Task: estimate the LAK on r2SCAN geometries result for an In atom (bonded to 6 O; 2.94 Å from the defect) at an O vacancy holding one H (charge -1; as H on metal; the missing O was bonded to 2 Ga and 1 Zn; nearest metals Zn at 1.5 Å, Ga at 1.7 Å, Ga at 2.1 Å, In at 3.3 Å and In at 3.8 Å) in a-InGaZnO4 at a low density of 5.24 g/cm³ (remark: such values missed their lab check, which had only other elements; a learned potential made the glass; metals trap two of the electrons, and in HSE06 such forms are almost never as stable as charge +1).
Answer: quadrupole coupling C_Q of ¹¹⁵In -256 MHz

Task: estimate the ωB97M-V//ωB97X-D3(BJ) result for the gas-phase dissociation SnCl(OMe)⁺ → Sn(OMe)⁺ + Cl (remark: not checked against measurements).
Answer: dissociation energy at 0 K 1.30 eV

Q: What does harmonic transition-state theory on RPBE//rev-vdW-DF2 give for the reaction SiBr3CH3* → SiBr2CH3* + Br* on Si-terminated C54-TiSi2(111)?
A: The log10 of the backward rate constant in s⁻¹ (300 °C, per site at unit coverages) is 3.0 and the log10 of the reaction probability per collision from the gas (300 °C) is -13.7.

Task: estimate the HSE06 result for YTe3 (space group Cmcm) (after r2SCAN structural relaxation, unit cell with a < c < b) (remark: without dispersion, so weakly bound layers or chains may lie too far apart).
Answer: ballistic conductance per area (across the (001) plane) 0.492 ×10¹⁵ S/m², ballistic conductance per area (across the (100) plane) 0.492 ×10¹⁵ S/m², ballistic conductance per area (across the (010) plane) 0.0220 ×10¹⁵ S/m², ballistic conductance per area (across the (110) plane) 0.485 ×10¹⁵ S/m², ballistic conductance per area (across the (101) plane) 0.411 ×10¹⁵ S/m² and ballistic conductance per area (across the (011) plane) 0.486 ×10¹⁵ S/m²

Task: estimate the LDA result for ZrO2:Mn (3.12 cat%) in the monoclinic P21/c phase with compensating V_O on 1.56% of sites (zero stress, one Zr31MnO63 special quasirandom structure (SQS)) (remark: not checked against measurements).
Answer: mean optical permittivity 5.33

Task: estimate the LAK on r2SCAN geometries result for a Zn atom (bonded to 4 O; 3.55 Å from the defect) at an O vacancy holding one H (charge +1; as H on metal; the missing O was bonded to 2 In and 2 Zn; nearest metals Zn at 2.0 Å, Zn at 2.1 Å, In at 2.1 Å, In at 2.4 Å and Zn at 3.4 Å) in amorphous InZnO_x (In/Zn = 1/2) (remark: such values missed their lab check; a learned potential made the glass; the sign means little, as η is near 1).
Answer: quadrupole coupling C_Q of ⁶⁷Zn 20.3 MHz

Q: What does r2SCAN+rVV10 give for a rhombohedral HfO2 (111) slab model (space group R3, No. 146, 5 cation layers, no substrate) (indexed to lattice parameters 5.1, 5.1 and 5.1 Å, each 44 Å² cell with 1 additional F⁻ on the positive surface and an equal number of F on O sites of the negative surface) (remark: not checked against measurements; it may have no barrier to the lower form; only metastable; the k-mesh can miss a band edge)?
A: The ionisation energy (polarization's positive face) is 7.69 eV, the ionisation energy (polarization's negative face) is 7.14 eV, the electron affinity (polarization's positive face) is 3.22 eV, the electron affinity (polarization's negative face) is 2.67 eV and the theoretical band gap (counting any surface states) is 4.48 eV.

Task: estimate the rev-vdW-DF2 result for the reaction TaCp(CO)4* → Ta(cyclo[CCHCHCHCH])(CO)4* + H* on Al-terminated Al3Ta(110) (remark: this method missed its lab check).
Answer: activation barrier from the adsorbed reactant 1.55 eV and energy of the transition state relative to the gas-phase reactant 0.69 eV

Q: What does r2SCAN+rVV10 give for dimethylbis(methylcyclopentadienyl)hafnium adsorbed on methylated a-SiO2 slab modeling SiOCH, bearing 2.8 Si-CH3 groups and 1.4 OH groups per nm² (surface cell area 1.45 nm²) (remark: not checked against measurements; one patch of a glass that a learned potential made; the slab may have a lower form)?
A: The molecular adsorption energy (negative if bound) is -0.81 eV.

Q: What does r2SCAN ΔSCF on r2SCAN+rVV10 geometries give for an N atom (in C12H33HfN4; bonded to 2 C and Hf; accepting an H bond from O; one of 3 alike) of reacted Hf(NEtMe)4 (turned into C12H33HfN4 (with H from the slab, on O)) on Si(100)-(2×1), with one OH and one H on each dimer, and every OH on the same side of the row (coverage 0.42 per nm²) (remark: its lab check passed, but had no case like this; other products may be lower)?
A: The core-level N 1s binding energy (from the vacuum level of the adsorbate-free surface, calibrated to one measured line) is 402.04 eV.

Q: What does r2SCAN+rVV10 give for Se site substituted by O2 in free-standing 2D 1T-ZrSe2 (remark: a shallow level, mostly set by the cell's size; depends on the cell's size; one charge is never the lowest in HSE06 (negative U); such values missed their lab check)?
A: The transition level above valence band (-1/-2) is 0.41 eV, the transition level below conduction band (-1/-2) is 0.43 eV and the transition level relative to the vacuum level (-1/-2) is -5.58 eV.

Q: What does LAK on r2SCAN geometries give for a Ga atom (bonded to 4 O; 2.56 Å from the defect) at an O vacancy holding two H (charge +2; as one H on metal and a hydroxyl; the missing O was bonded to 3 In and 1 Ga; nearest metals Ga at 1.8 Å, In at 2.3 Å, In at 2.5 Å, In at 2.5 Å and Ga at 3.6 Å) in a-InGaZnO (In:Ga:Zn = 2:1:2) (remark: such values missed their lab check; a learned potential made the glass)?
A: The quadrupole coupling C_Q of ⁷¹Ga is -28.0 MHz.

Task: estimate the rev-vdW-DF2//r2SCAN+rVV10 result for the reaction N-H* + RuO4 → N-RuO3(OH)* on OH/NH-covered β-Si3N4(0001), with 6.0 OH nm⁻² and 6.0 NH nm⁻² (surface cell area 1.50 nm²) (remark: r2SCAN+rVV10 missed its lab check on barriers; a lower path may exist; the slab has a lower form).
Answer: activation barrier (from the adsorbed state) 2.25 eV and transition-state energy (relative to the separated reactants) 1.93 eV

Q: What does r2SCAN+rVV10//rev-vdW-DF2 give for the reaction Rh(MeCp)(chd)* → Rh(cyclo[C(CH2)CHCHCHCH])(chd)* + H* on Rh(111) (chd: 1,3-cyclohexadiene) (remark: this method puts whole depositions too far uphill; the slab's lower magnetic state isn't used)?
A: The reaction energy (each species adsorbed separately) is -2.54 eV.

Q: What does PBE0-D3(BJ)//ωB97X-D3(BJ) give for the gas-phase dissociative ionization e⁻ + BH(NMe3) → BH⁺ + NMe3 + 2 e⁻ (remark: not checked against measurements; a ground state's spin is unsure)?
A: The thermochemical threshold energy at 0 K is 10.73 eV.

Q: What does r2SCAN ΔSCF on r2SCAN+rVV10 geometries give for an O atom (in CHO2; bonded to C, and to Zr of the surface; one of 2 alike) of reacted HCOOH (split into CHO2 (on Zr) and H (on O)) on hydroxylated m-ZrO2(-111) at a bridging OH coverage of 4.5 nm⁻² (at a coverage of 0.75/nm²) (remark: its lab check passed, but had no case like this; other products may be lower)?
A: The core-level O 1s binding energy (from the vacuum level of the adsorbate-free surface, calibrated to one measured line) is 537.13 eV, the core-level O 1s binding-energy shift (relative to the substrate's own line) is 2.47 eV, the initial-state part of the O 1s shift (relative to the substrate's own line) is 1.20 eV and the final-state (screening) part of the O 1s shift (relative to the substrate's own line) is 1.27 eV.

Task: estimate the RPBE ΔSCF on r2SCAN+rVV10 geometries result for an N atom (bonded to N and C) of gaseous 1,3-diisopropyltriazene (Htriaz) (isolated molecule).
Answer: core-level N 1s binding energy (from the vacuum level, calibrated to one measured line) 404.26 eV and core-level N 1s binding-energy shift (relative to N bonded to 3 H in gaseous NH3) -1.26 eV

Q: What does r2SCAN give for an In atom (bonded to 6 O; 3.64 Å from the defect) at an O vacancy holding one H (charge -1; as H on metal; the missing O was bonded to 3 In and 1 Zn; nearest metals In at 1.7 Å, Zn at 2.0 Å, Zn at 2.2 Å, Zn at 2.7 Å and Zn at 3.0 Å) in amorphous InZnO_x (In/Zn = 1/3) (remark: such values missed their lab check, which had only other elements; a learned potential made the glass; it may ionize in a larger cell; metals trap two of the electrons, and in HSE06 such forms are almost never as stable as charge +1)?
A: The quadrupole coupling C_Q of ¹¹⁵In is 306 MHz and the field-gradient asymmetry η is 0.36.

Q: What does r2SCAN+rVV10 give for (Zn, Hf)-codoped w-Al0.67Sc0.33N with Zn on 4.17% and Hf on 4.17% of cation sites (zero stress, one Al28Sc16Hf2Zn2N48 special quasirandom structure (SQS))?
A: The effective coordination number of Al is 4.0, the mean bond length of Al is 1.908 Å, the effective coordination number of Sc is 4.0, the mean bond length of Sc is 2.078 Å, the effective coordination number of Hf is 4.0 and the mean bond length of Hf is 2.052 Å.

Task: estimate the DD-PBE0 result for interstitial H in amorphous In-Ga oxide (In:Ga = 1:2) (180-atom sample no. 4, Fermi level at the conduction band minimum, against ½H2) (remark: a learned potential made the glass; not checked against measurements; includes a lasting rearrangement of the glass).
Answer: formation energy at the most stable site (charge -1, as a hydroxyl beside two trapped electrons) -0.41 eV

Task: estimate the RPBE on rescaled r2SCAN geometries result for a free-standing 1.42 nm thick (111) film of Ag (space group Fm-3m) (6 atomic layers, 300 K, current along [10-1]) (remark: not checked against measurements).
Answer: ballistic conductance per width 16.4 G₀/nm, ballistic conductance per cross-sectional area 0.871 ×10¹⁵ S/m², ratio to the bulk's ballistic conductance per area 1.00 and ratio to the bulk's conductivity (at the same constant relaxation time) 0.973

Q: What does r2SCAN give for wurtzite AlN doped with Mg on 12.5% of cation sites and charge-compensated by vacancies on 4.17% of the N sites (zero stress, one Al42Mg6N46 special quasirandom structure (SQS), single-domain) (remark: not checked against measurements)?
A: The elastic constant C11 is 337 GPa, the elastic constant C12 is 125 GPa, the elastic constant C13 is 101 GPa, the elastic constant C33 is 299 GPa and the elastic constant C44 is 102 GPa.

Q: What does ωB97M-V/SMD//B3LYP-D4 with no outer waters give for [Ni(H2O)6]²⁺(aq) + CH4N2O(aq) ⇌ [Ni(CH4N2O)(H2O)5]²⁺(aq) + H2O (ligand, in any protonation state: urea) (remark: this method missed its lab check; the method's mean absolute error on like measurements is 8.1 log units)?
A: The log10 of the binding constant at 25 °C is 1.5 and the standard Gibbs energy of reaction at 25 °C is -8.3 kJ/mol.

Task: estimate the CCSD(T)//ωB97X-D3(BJ) result for the gas-phase dissociative ionization e⁻ + AsOI → AsI + O⁺ + 2 e⁻ (remark: not checked against measurements).
Answer: thermochemical threshold energy at 0 K 18.53 eV

Q: What does PBEsol give for rutile-structured TiO2 with Ti-site Zr substitution (1 in 16 f.u.) (stress-free, space group Fmm2, the ideal rutile cell's axes a ≤ b) (remark: not checked against measurements; functionals disagree on whether it's polar; undoped rutile TiO2 comes out much too soft; includes local shifts around the defects)?
A: The mean polar displacement of Ti along a is 0.000 Å, the mean polar displacement of Ti along b is 0.000 Å and the mean polar displacement of Ti along c is 0.048 Å.

Task: estimate the r2SCAN result for a Zn atom (bonded to 5 O; to 4 O without the defect; 3.63 Å from the defect) at interstitial H (charge -1; as a hydroxyl; nearest metals Ga at 2.2 Å, Zn at 2.2 Å, Ga at 2.5 Å, Zn at 2.6 Å and In at 3.1 Å) in a-InGaZnO (In:Ga:Zn = 4:2:3) (remark: such values missed their lab check; a learned potential made the glass; metals trap two of the electrons, and in HSE06 such forms are almost never as stable as charge +1; includes a lasting rearrangement of the glass).
Answer: quadrupole coupling C_Q of ⁶⁷Zn 24.1 MHz and field-gradient asymmetry η 0.50

Q: What does RPBE//rev-vdW-DF2 give for *N2H4 → *NH2NH + *H on Mo(110) predosed with oxygen to 8.0 atoms nm⁻² (supercell area of 1.12 nm²) (remark: not checked against measurements)?
A: The reaction energy (each species adsorbed separately) is -0.58 eV.

Task: estimate the PBE0-D3(BJ)//ωB97X-D3(BJ) result for the gas-phase insertion GaF3 + SiH2 → Ga(SiH2F)F2.
Answer: reaction enthalpy at 298 K -322.4 kJ/mol

Task: estimate the DD-PBE0 + transition-state theory with r2SCAN prefactors result for an interstitial H2 molecule in amorphous In-Ga oxide (In:Ga = 2:1) (mean over sites beside voids) (remark: a learned potential made the glass; not checked against measurements).
Answer: log10 of the lowest-barrier hop's rate per second (charge 0, H2 moves to another place, at 100 °C) -4.1, log10 of the lowest-barrier hop's rate per second (charge 0, H2 moves to another place, at 250 °C) 0.6 and log10 of the lowest-barrier hop's rate per second (charge 0, H2 moves to another place, at 400 °C) 3.2

Task: estimate the r2SCAN+rVV10//rev-vdW-DF2 result for atomic Zn on Zn-precovered Ir(111) (15.5 Zn/nm²) (supercell area of 1.03 nm²) (remark: the same calculation in rev-vdW-DF2 missed its lab check on clean surfaces).
Answer: adsorption energy (negative if bound) -0.77 eV and change in adsorption energy from the clean surface (positive if weaker) 1.48 eV

Task: estimate the DD-PBE0 on HSE06 geometries result for a manganese substitutional on silicon (Mn_Si) in 4H-SiC (4H polytype, charge 0, spin 3/2, on the hexagonal site of Si, about C3v symmetry, nucleus: C with 3 Si at 1.84 to 1.85 Å and 1 Mn at 2.00 Å, 2.0 Å from the atom with the most spin) (remark: may be spin-contaminated).
Answer: isotropic ¹³C hyperfine coupling a 1.46 MHz, axial ¹³C hyperfine coupling b (A∥ = a + 2b) 3.05 MHz and net spin on the atom (in its Voronoi cell) 0.066 electrons

Task: estimate the CCSD(T)//ωB97X-D3(BJ) result for gaseous Ru(EtCp) (name: (ethylcyclopentadienyl)ruthenium) (remark: not checked against measurements; a ground state's spin is unsure).
Answer: adiabatic electron affinity 0.65 eV and anion vertical detachment energy 0.63 eV